Calculations on the (100) surface of WMo3 intermetallic (#12) (top layer WMo3, then WMo3) with DFT-r2SCAN yield a work function φ of 4.64 eV.

Calculations on the (0001) surface of CaMg2Ag2Sn2 intermetallic (#166) (top layer a half-occupied layer of Ca, then Sn) with DFT-r2SCAN yield a work function φ of 2.07 eV.

Calculations on the (001) surface of lanthanum nickel copper silicide (LaNiCuSi2) (#129) (top layer a half-occupied layer of La, then Ni) with DFT-r2SCAN yield a work function φ of 1.75 eV.

Calculations on the (100) surface of scandium monocarbide (#62) (top layer Sc, then Sc and 4 C) with DFT-r2SCAN yield a work function φ of 2.42 eV.

With DFT-r2SCAN, we obtain for the (001) surface of FeCo3Ga2 intermetallic (#123) (top layer a half-occupied layer of Ga, then Co and Ga) a work function φ of 4.44 eV.

With DFT-r2SCAN, we obtain for the (011) surface of tungsten nickel boride (W2NiB2) (#71) (top layer a half-occupied layer of Ni, then WB) a work function φ of 4.69 eV.

With DFT-r2SCAN, we obtain for the (100) surface of Fe3CoB4 (Pm) (ending in CoB over FeB) a work function φ of 4.77 eV.

With DFT-r2SCAN, we obtain for the (001) surface of ScZrIn2 intermetallic (#123) (top layer Sc, then In) a work function φ of 3.69 eV.

With DFT-r2SCAN, we obtain for the (110) surface of Pd3Zn5 (Cmmm) (ending in 2 Zn over Pd) a work function φ of 4.10 eV.

Calculations on the (001) surface of Sr2Rh4GaSb3 (P-4m2) (ending in Sr over Rh) with DFT-r2SCAN yield a work function φ of 2.09 eV.

With r2SCAN+rVV10, we obtain for the (10-10) surface of calcium arsenide (Ca5As3) (#193) (top layer Ca, then Ca and As) a work function φ of 2.70 eV.

Calculations on the (11-22) surface of barium platinum tantalum oxide (BaPtTaO6) (#149) (top layer a half-occupied layer of O, then O, a half-occupied layer of O and BaPtTa) with DFT-r2SCAN yield a work function φ of 6.46 eV.

With DFT-r2SCAN, we obtain for the (10-11) surface of hexagonal tungsten silicide (#180) (top layer a half-occupied layer of Si, then Si) a work function φ of 4.59 eV. In experiments on WSi2 (I4/mmm), the work function is 4.7 eV (approximate mid-value of reported values).

Calculations on the (10-10) surface of nickel niobium sulfide (NiNb3S6) (#182) (top layer Nb2S4, then NiNb2S4) with DFT-r2SCAN yield a work function φ of 4.45 eV.

With r2SCAN+rVV10, we obtain for the (20-1) surface of Ir2 La6 Se1 Te3 (#12) (top layer Te, then Te and 3 La) a work function φ of 5.17 eV.

Calculations on the (021) surface of CrB-type HfAl (#63) (top layer Al, then Hf) with DFT-r2SCAN yield a work function φ of 4.48 eV.

Calculations on the (100) surface of Ge1 Si1 Zr4 (#124) (top layer a half-occupied layer of Ge, then Zr) with DFT-r2SCAN yield a work function φ of 4.10 eV.

With DFT-r2SCAN, we obtain for the (01-1) surface of In7Ga3 (P-1) (ending in half a plane of Ga over In) a work function φ of 4.01 eV.

Calculations on the (111) surface of C15 LaRu2 (top layer La, then 3 Ru) with DFT-r2SCAN yield a work function φ of 1.90 eV.

With DFT-r2SCAN, we obtain for the (010) surface of GdFeO3-type bismuth manganese trioxide (top layer BiO, then O) a work function φ of 2.87 eV.

With DFT-r2SCAN, we obtain for the (011) surface of LaYNiPd intermetallic (#38) (top layer La, then Ni) a work function φ of 2.16 eV.

Calculations on the (100) surface of Y2Rh2CuSi3 (Amm2) (ending in YRhCuSi over YRhSi2) with DFT-r2SCAN yield a work function φ of 3.96 eV.

Calculations on the (10-11) surface of niobium indium carbide MAX phase (top layer a half-occupied layer of C, then In) with DFT-r2SCAN yield a work function φ of 4.20 eV.

Calculations on the (001) surface of barium niobium oxide (BaNb4O6) (#123) (top layer 2 O, then Nb) with DFT-r2SCAN yield a work function φ of 3.14 eV.